First-principles data

Task: estimate the r2SCAN meta-GGA result for a Zn atom (bonded to 4 O; 3.94 Å from the defect) at an O vacancy holding one H (charge -1; as H on metal; the missing O was bonded to 1 In, 1 Ga and 1 Zn; nearest metals Ga at 2.0 Å, In at 2.1 Å, Zn at 2.4 Å, In at 3.2 Å and Zn at 3.5 Å) in amorphous 1:1:4 indium-gallium-zinc oxide (remark: such values missed their lab check; a learned potential made the glass; it may ionize in a larger cell; metals trap two of the electrons, and in HSE06 such forms are almost never as stable as charge +1; the sign means little, as η is near 1).
Answer: zinc-67 quadrupolar coupling C_Q -14.5 MHz and asymmetry parameter of the nuclear quadrupole interaction 0.95

Q: What does transition-state theory on optB88-vdW//r2SCAN+rVV10 give for a full inhibitor layer of butylphosphonic acid (bound by BuPO3H2 → BuPO3H2*) on TiN(111) with θ(O) = 1 at the next N sites and θ(H) = 1/3 on top of the O (1.62 nm² cell, 4.9 molecules per nm²) (remark: r2SCAN+rVV10 missed its lab check on layers' densities and losses)?
A: The log10 k_des (k_des in s⁻¹) for desorption of the intact molecule at 150 °C is -1.5, the log10 k_des (k_des in s⁻¹) for desorption of the intact molecule at 250 °C is 2.6, the log10 k_des (k_des in s⁻¹) for desorption of the intact molecule at 350 °C is 5.3 and the log10 k_des (k_des in s⁻¹) for desorption of the intact molecule at 450 °C is 7.3.

Q: What does DD-r2SCAN give for the Rh_Hf defect in monoclinic hafnium oxide (net spin 1 μB at charge -2 and 0 μB at charge -3, in a metastable form at charge -2) (remark: such values missed their lab check)?
A: The photon energy of vertical emission on electron capture at charge -2, if radiative is 0.85 eV and the vertical photoionisation energy for electron release from charge state -3 is 2.79 eV.

Q: What does PBE0-D3(BJ)/SMD//B3LYP-D4 with no outer waters and a literature proton hydration energy give for [Ti(OH)(H2O)5]²⁺(aq) ⇌ [Ti(OH)2(H2O)4]⁺(aq) + H⁺(aq) (remark: the same calculation in ωB97M-V/SMD missed its lab check; the method's mean absolute error on like measurements is 4.1 log units)?
A: The negative base-10 logarithm of the acid dissociation constant at 25 °C is 4.7.